Calculated properties

At the PBEsol level, In2AlGaO6 (Cm) shows an average volume per atom of 12 Å3/atom.
According to PBEsol, the chalcopyrite CuGaTe2 (110) surface (6.4 Å thick) has a γ_surf of 0.4 J m⁻².
At the PW91 level, BNbO4 (I41/amd) (remark: doubtful: it includes the strain energy of another functional's geometry) shows an enthalpy of formation of -2.6 eV per atom.
According to optB88-vdW, a neutral vacant Cr site (Va_Cr) in O3-type NaCrS2 (vs. pure elements, 28 atoms/cell) (remark: doubtful: it includes the strain energy of another functional's geometry) has a formation enthalpy of 3.7 eV.
According to revPBE, ordered Sn0.5625Si0.4375 (Cmm2) has a mean density of states in a window of roughly ±0.4 eV centred on EF of 0.069 states/eV per atom.
According to PBEsol, the NaSrP (10-10) surface (P-62m) (6.7 Å thick) has an electron affinity (EA) of 2.5 eV.
At the PBEsol level, the vacancy-ordered double perovskite Cs2TiCl6 (111) surface (11.8 Å thick) shows a γ_surf of 0.1 J m⁻².
At the r2SCAN+D3(BJ) level, an ultrathin sheet of BiBr3 (C2/m) (2 ML) shows an electron affinity (EA) of 4.1 eV.
At the PET-OMAD-S (machine-learned potential) level, the MgCd2S3 (010) surface (Imm2) (6.1 Å thick) shows a γ_surf of 0.5 J m⁻².
According to r2SCAN, a neutral interstitial H atom (H_i) in WMoC (I-4m2) (30-atom host supercell) has a mean density of states in a window of roughly ±0.4 eV centred on EF of 0.378 states/eV per atom.
At the PBEsol level, the (110) surface of Ti3Nb2N5 (I4/mmm) (4.3 Å film) shows a mean nearest-neighbor separation of 2.090 Å, a film thickness measured between the outermost atomic centers of 2.388 Å and a shortest interatomic distance of 2.036 Å.
At the MACE-MPA-0 (machine-learned potential) level, Fe3Co2Ni (Cmmm) (remark: doubtful: it relaxed to a cell whose proportions differ from the given one's by over 8%) shows a bulk modulus K of 193 GPa.
At the PBEsol level, TiSiO4 (C2) shows an enthalpy of formation of -2.9 eV per atom.
At the PBEsol level, neutral P on the Mo site (P_Mo) (site 2 of 2) in MoP (P63/mmc) (32-atom host supercell) shows an average nearest-neighbor outward relaxation at the defect site of -0.006 Å and a largest host-atom relaxation distance of 0.062 Å.
At the LDA level, L12 LuGa3 (remark: doubtful) shows a mean density of states in a window of roughly ±0.2 eV centred on EF of 0.384 states/eV per atom.
At the PBE level, Hf3TiC2N2 (P4mm) shows an elastic stiffness coefficient c33 of 537.0 GPa and an elastic stiffness coefficient c44 of 173.6 GPa.